Calculated properties

Crystal & Symmetry & System & Method & Remark & Result \\
\hline
Ba-Mg-Sc-Bi compound Ba$_2$Mg$_2$ScBi$_4$ & C2/m & - & mBEEF & - & DOS within ~0.2 eV of E$_F$ 0.230 states/eV per atom \\
Au-Zn compound Au$_2$Zn$_3$ & P$\bar{3}$m1 & Ni substituting for Au (NiAu), 1/18 substitution & MVS & - & DOS within ~0.4 eV of E$_F$ 0.341 states/eV per atom \\
Cu3AgCd2Ge2S4Se4 & C2 & - & TASK & - & electron effective mass 0.16 m0 \\
Hf-V-Rh compound Hf$_2$V$_3$Rh & R$\bar{3}$m & neutral Rh on the Hf site (Rh$_\text{Hf}$), 24-atom supercell & MS0 & - & DOS within ~0.4 eV of E$_F$ 0.998 states/eV per atom \\
SrZnO$_2$ (strontium zinc oxide) & Cmcm & - & r2SCAN & - & hole conductivity effective mass (directional harmonic mean) 1.228 m0 \\
moncheite (PtTe$_2$) & - & B substituting for Pt (BPt), 1/18 substitution & r²SCAN+SOC & - & DOS within ~0.4 eV of E$_F$ 0.356 states/eV per atom \\
CrRu5Al4 & P4/mmm & (101) surface, 11.6 Å film & PET-OMat-S (machine-learned potential) & - & surface energy 2.53 J/m2 \\
Y-Ir-Zn compound Y$_2$Ir$_3$Zn & R$\bar{3}$m & neutral vacancy on the Ir sublattice (VIr), 24-atom supercell & BLYP & - & DOS within ~0.4 eV of E$_F$ 0.647 states/eV per atom \\
Zr$_6$NO$_2$ & Pnnm & neutral vacancy on the N sublattice (VN), 36-atom supercell, referenced to the pure elements & HSE06 & doubtful: it includes the strain energy of another functional's geometry & formation energy E$_f$ 3.70 eV \\
CaSeO$_4$ & I4$_1$/a & neutral vacancy on the Ca sublattice (VCa), 24-atom supercell, referenced to the pure elements & MS2 & doubtful: it includes the strain energy of another functional's geometry & formation energy E$_f$ 11.48 eV \\
Ca-Co-Ni-Ga compound CaCoNi$_2$Ga$_4$ & R$\bar{3}$m & (11$\bar{2}$0) face, 6.0 Å thin film & r2SCAN & - & surface energy 1.30 J/m2 \\
RbKC$_2$O$_2$ & Cmcm & - & PBEsol & doubtful: the cell and its end members may not have kept one structure & E$_{mix}$ (ref. KCO and RbCO, both I4/mmm) 5.503 meV atom⁻¹ \\